antiperovskite tetracobalt nitride, (001) in-plane biaxial strain of +0.75% by PBEsol → density 8.219 g/cm³, mean distance to the nearest neighbour 1.997 Å, shortest distance from Co to its first shell of neighbours 1.833 Å, longest distance from Co to its first shell of neighbours 2.623 Å, strain normal to the (001) plane -0.465 %
CuHg2AlSe4 (Cm), -1% [001] uniaxial strain by r2SCAN → energy relative to the unstrained cell 0.392 meV/atom, uniaxial stress, positive in tension -0.450 GPa